* AlVO4 (aluminum orthovanadate) (I-4m2, No. 119), (100) plane strained biaxially by +1%: CHGNet 0.3.0 (machine-learned potential) energy relative to the unstrained cell 1.170 meV/atom, mean in-plane stress, positive in tension 1.473 GPa
* CuPt7 (Fm-3m, No. 225), under uniaxial strain of +1% in the [110] direction, other dimensions fixed: EAM (force field) energy relative to the unstrained cell 1.732 meV/atom, uniaxial stress, positive in tension 3.771 GPa